## CaMo4Au2 (R-3m)
r²SCAN results
volume: 19 Å³/atom

## CrAlPtSe4 (P-4m2, #115)
r²SCAN+rVV10 results
density: 6.18 g/cm³
energy above competing phases: 314 meV/atom
cohesive energy: 3.97 eV/atom
states at Fermi level: 0.43 per eV per atom

## CoLaSr2O5 (Fmmm, #69)
r²SCAN+U results
theoretical least direct gap: 1.58 eV

## YCoMnF7 (P21/c)
r²SCAN+U results
theoretical least direct gap: 3.48 eV

## Mg4Hf3VN8 (R-3m)
r²SCAN results
remark: the magnetic order is undecided
net moment: 0.1 μB/atom

## V2NiO6 (P2_1/c, #14)
r²SCAN results
largest atomic moment: 1.55 μB
magnetisation: 0.00 T
lead of parallel spins over the best other order: -8 meV per magnetic atom

## NiLu3Gd3Ca4Ba3Te12 (R3, #146)
r²SCAN results
shear modulus: 22 GPa
Young's modulus: 55 GPa

## CrScCAs (P6_3mc, #186)
r²SCAN results
largest atomic moment: 2.01 μB
magnetisation: 0.00 T
size of the spin polarisation at Fermi level: 0.00 %
lead of parallel spins over the best other order: -40 meV per magnetic atom

## (001)-oriented Fe2BaN2 surface (Ibam, #72)
r²SCAN results
surface energy: 0.6 J/m2

## Cu3BaSbO5 (P2/c, #13), no spin
r²SCAN results
energy of formation: -1.4 eV/atom

## HfAlF7 (P-1, #2)
r²SCAN+rVV10 results
volume: 11 Å³/atom

## ordered Cs0.875Li0.125Sn (Pa-3, #205)
r²SCAN results
volume: 48 Å³/atom